Calculations on an O atom (bonded to 4 In; 3.94 Å from the defect) at interstitial H (charge -1; as a hydroxyl; nearest metals In at 2.6 Å, In at 2.6 Å, Zn at 2.8 Å, In at 2.9 Å and Zn at 3.1 Å) in amorphous InGaZnO_x (In/Ga/Zn molar ratio 2/1/2) with HSE06 on r2SCAN geometries (remark: such values missed their lab check; a learned potential made the glass; it may ionize in a larger cell; metals trap two of the electrons, and in HSE06 such forms are almost never as stable as charge +1) yield a NQCC C_Q for ¹⁷O of -2.59 MHz.
Calculations on GaN(10-10) whose top Ga and N atoms carry one OH and one H respectively, after Br has displaced 2.0 OH per nm² (0.99 nm² slab cell) with HSE06//r2SCAN+rVV10 yield a ΔV_vac relative to the unmodified surface, referenced to the bulk-like potential in the slab interior of 0.49 eV.
With PBE0-D3(BJ) on r2SCAN+rVV10 geometries, we obtain for the reaction Si-O + CH3OH → Si-OCH3 + H-O of one molecule with one Si-O bond in organosilicate glass (SiCOH) with one methyl group to each Si (modelled as Si22C22O33H66) (at one 1.63 Å bond picked for a low transition state, with the attacked Si bonded to 3 O and 1 C, and the leaving O to 2 Si at an angle of 132° to the bond) (remark: the glass is a bond-switching model; the highest of 2 saddles) a theoretical transition-state band gap at Γ of 7.33 eV.
With RPBE//r2SCAN+rVV10, we obtain for the reaction Ga(en)* + 3 F* → Ga vacancy + GaF3(en)(g) (en = ethylenediamine) at a top Ga atom (originally bonded to 5 F) on GaF3(01-12) at its fivefold site (2.01 nm² cell) (remark: not checked against measurements) an energy required for desorption of the etch product of 2.50 eV.
With rev-vdW-DF2, we obtain for RuH(PF3)3 adsorbed on Al/Ru-terminated RuAl(110) (remark: some starts fell apart, so it may be short-lived) a net adsorbate charge (Bader partitioning of the electron density) of -1.02 e, an adsorption-induced work function change at a coverage of one adsorbate per 1.77 nm² of 0.39 eV and an upper end of the adsorbate's harmonic vibrational spectrum of 1247 cm⁻¹.
Calculations on a free-standing (101) film of 8 cation layers cut from polar orthorhombic (Pca21) Hf0.5Zr0.5O2 (polar axis c, Hf and Zr in alternate planes, 1×2 cell, with 3 × (OH⁻ added on the positive face and H⁺ added on the negative face) per 74 Å² cell) with LDA on r2SCAN+rVV10 geometries (remark: not checked against measurements; includes the effect of the field from its faces' net charge; the bare film is only metastable) yield a total-energy change per pair of compensating surface charges, relative to the bare film, with H2O consumed (negative if favored) of -2.660 eV.
Calculations on the reaction RuO(cymene)* → Ru(cymene)* + O* on Ru(10-15) precovered with 8.9 O per nm² (1.69 nm² cell, cymene: p-cymene) with optB88-vdW//rev-vdW-DF2 (remark: this method puts whole depositions too far uphill; the layer rearranges into a higher form than its reference, and a lower one may exist; the layer rearranges into a lower form than its reference; the layer has a lower arrangement that the search missed; the search may have missed a lower arrangement of the layer) yield a surface reaction energy ΔE, each adsorbate in its own cell of -0.84 eV.
With rev-vdW-DF2, we obtain for SiCl adsorbed on CsCl-type RuSi(110), Ru/Si termination, Si precoverage 14.4 nm⁻² (slab cell with a surface area of 0.97 nm²) (remark: this method missed its lab check on clean surfaces; the surface itself rearranges; an adsorbed state may be short-lived) an E_f [SiH4(g)/HCl(g)/H2(g) reference] of -1.15 eV and a weakening of adsorption relative to the clean surface (positive if weaker) of 0.41 eV.